Simulation summary

Compound; System; Method; Remark; r(Al···O) of the scissile bond in the transition structure [Å]; Imaginary frequency of the transition state (magnitude, rigid slab) [cm⁻¹]; q_Bader(ads) at the TS [e]; ΔZPE‡ (forward) [eV]
reaction Al(dmap)Cl* → AlCl* + dmap* on Al-terminated NiAl(100); dmap: 1-dimethylamino-2-propoxide; rev-vdW-DF2; DFT didn't follow the whole path; 2.63; 124; -1.40; -0.04